When a Sc–Sc defect pair (Sc_Mg–Sc_Mg) in rock-salt MgO (charge 0, spin 1, about D2h symmetry) is calculated with r2SCAN on HSE06 geometries, the spin population summed over all Mg atoms is 0.12 electrons, the spin population summed over all O atoms is 0.38 electrons and the spin population summed over all Sc atoms is 1.50 electrons.